Simulation summary

According to r2SCAN, PbSi2O6 (space group C2) has a magnetization M of 0.00 μB/atom.
At the r2SCAN level, CsNb9S18 (space group P-6m2) (remark: the magnetic order is undecided) shows a magnetization M of 0.07 μB/atom.
At the r2SCAN+rVV10 level, Cs2Cu3InS4 (space group C222) shows a magnetization M of 0.00 μB/atom.
At the r2SCAN level, monoclinic PbZn(SCN)4 (space group C2, #5) shows a magnetization M of 0.00 μB/atom.
According to HSE06, orthorhombic lithium gallium oxide (space group Pmc21, #26) has a magnetization M of 0.00 μB/atom.
According to r2SCAN, hexagonal KNb3Sb5 (space group P6/mmm, #191) has a magnetization M of 0.00 μB/atom.
At the r2SCAN level, monoclinic PaRuSn (space group C2/m, #12) shows a magnetization M of 0.00 μB/atom.
At the r2SCAN level, cubic Rb2GeBr6 (space group Fm-3m, #225) shows a magnetization M of 0.00 μB/atom.